| compound | space group | case | method | result |
|---|---|---|---|---|
| chalcopyrite CaGeN₂ | - | - | r2SCAN | calculated band gap 3.3 eV |
| As₃Li₅Ti | P2₁/c | - | HSE06 | net magnetic moment 0.0 μB/atom |
| Li2CeMnO4 | I-4m2 | - | r2SCAN+U | density 4.96 g/cm³; energy above competing phases 63 meV/atom |
| ZnTi6N4 | Cmcm | (001) surface | r2SCAN | surface energy 2.2 J/m2 |